Computed values

Compound & Case & Theory & Remark & Result \\
\hline
amorphous HfO$_{2}$ with 6.7 OH/nm² & reaction O-H* + Hf(NMe2)4 → O-Hf(NMe2)3* + HNMe2 (Hf(NMe2)4 = tetrakis(dimethylamido)hafnium) at a full inhibitor layer of pinacolborane (bound by HBpin + H* → BC6H12O2* + H2; 3.3 per nm²), less one molecule per cell,, 1.19 nm² cell & r2SCAN+rVV10 & not checked against measurements; a surface atom is drawn up, over an unknown barrier; one patch of a glass that a learned potential made & ΔE, separated reactants → adsorbed products 1.19 eV \\
clean (111) facet of Cu & reaction Mn(EtCp)2 → C14H17Mn* + H* (by C-H scission; Mn(EtCp)2 = bis(ethylcyclopentadienyl)manganese), 0.88 nm² cell & RPBE//r2SCAN+rVV10 & not checked against measurements; the gas's spin state is unsure & ΔE, separated reactants → adsorbed products 0.95 eV \\
bare TiN(100) & reaction RuCpEt(CO)2 → Ru(C5H5)(CO)2* + Et* (RuCpEt(CO)2 = dicarbonyl(cyclopentadienyl)(ethyl)ruthenium), 1.16 nm² cell & rev-vdW-DF2//r2SCAN+rVV10 & not checked against measurements & ΔE$_{r}$ for forming the adsorbed products from the non-interacting reactants, with the surface annealed -1.82 eV \\
amorphous Al$_{2}$O$_{3}$ with 7.2 OH/nm² & reaction O-H* + Ru(dmpd)2 → O-Ru(dmpd)* + Hdmpd (Ru(dmpd)2 = bis(2,4-dimethylpentadienyl)ruthenium), 2.22 nm² cell & r2SCAN+rVV10 & not checked against measurements; one patch of a glass that a learned potential made; the slab has a lower form & ΔE, separated reactants → adsorbed products -0.43 eV; reaction energy including product desorption, relative to the separated reactants 0.39 eV; energy cost of desorbing the volatile by-product 0.82 eV \\